According to GAM, Ag1 Li1 Na1 Ta1 Te4 (space group #16) has a theoretical band gap Eg of 1.34 eV. At the HISS level, Co4 Pb1 U1 (space group #216) shows a theoretical band gap Eg of 0.00 eV. According to HSE06, SmIn2O4Cl (space group P4/mmm) (on the lattice of SmBi2O4Cl) has a theoretical band gap Eg of 0.00 eV. According to HSE06, Pt4 Si5 V1 (space group #156) (under biaxial strain of +2.4% in the (0001) plane) has a theoretical band gap Eg of 0.00 eV. At the SG4 level, Cd2 Mg1 O5 Zn2 (space group #20) shows a theoretical band gap Eg of 0.46 eV. At the MS-PBEl level, C3 Ge6 Si5 (space group #8) (+2% [001] uniaxial strain) shows a theoretical band gap Eg of 0.00 eV. According to LDA, Pt4 S1 Se6 Te1 (space group #156) has a theoretical band gap Eg of 0.00 eV. According to TASK, Ga2 Mo1 O8 Sb1 (space group #65) (remark: not the ground state) has a theoretical band gap Eg of 0.92 eV. According to HSE06, F8 In1 Na2 Ni1 (space group #10) (keeping the Ag2InNiF8 lattice) has a theoretical band gap Eg of 3.21 eV. According to HSE06, Cl6 In1 Na3 (space group #146) (P = 2 GPa) has a theoretical band gap Eg of 5.28 eV. According to PBEsol, Al7 As6 In1 P2 (space group #6) has a theoretical band gap Eg of 1.30 eV. At the LDA level, Ni1 Si2 V5 (space group #115) shows a theoretical band gap Eg of 0.00 eV. According to r2SCAN+D3(BJ), C30H10F6N2O4S2 (space group #14) (P = 4 GPa) has a theoretical band gap Eg of 0.64 eV. According to HSE06, Mg3Cd2HgTe6 (space group Cm) (+1.5% uniaxial strain along [100]) has a theoretical band gap Eg of 1.76 eV. According to HSE06, F1 Na1 O2 Se1 (space group #11) has a theoretical band gap Eg of 5.26 eV. At the DD-PBE0 level, CaHfSiGeO7 (space group P1) shows a theoretical band gap Eg of 7.56 eV. At the PBEsol level, Ge7 Pb1 Se1 Te7 (space group #8) (-1.5% [100] uniaxial strain) shows a theoretical band gap Eg of 0.24 eV. At the WC level, LaAu2InO4 (space group C2/m) shows a theoretical band gap Eg of 1.27 eV. At the DD-r2SCANH level, Br1 H3 Pb1 (space group #36) (P = 2.5 GPa) shows a theoretical band gap Eg of 4.71 eV. According to DSH, Li8 O16 S1 Se3 (space group #3) has a theoretical band gap Eg of 8.68 eV. At the PBEsol level, In1 Ni2 Pd1 (space group #123) ((001) plane strained biaxially by +2%, remaining dimensions unchanged) shows a theoretical band gap Eg of 0.00 eV. According to OFR2, CoMoIrRh (space group Pmmm) has a theoretical band gap Eg of 0.00 eV. According to LAK, Ag2O3 (space group Fdd2) (-2% biaxial strain in the (100) plane) has a theoretical band gap Eg of 0.78 eV. At the HSE06 level, Au1 Pd3 Ti4 (space group #6) shows a theoretical band gap Eg of 0.00 eV.